Simulation summary

At the PBEsol level, Ta3CrV2C6 (space group C2/m) ((100) in-plane biaxial strain of +1.6%) shows a DOS within ~0.4 eV of E_F of 0.475 states/eV per atom, a spin polarization P close to the Fermi level of 10.53 %, a maximum local spin moment of 1.545 Bohr magnetons, a strain energy of 10.21 meV atom⁻¹ and an average of the two in-plane principal stresses (tension taken as positive) of 10.13 GPa.
At the rSCAN level, Al10WNb (space group P312) (remark: doubtful) shows a DOS within ~0.4 eV of E_F of 0.277 states/eV per atom.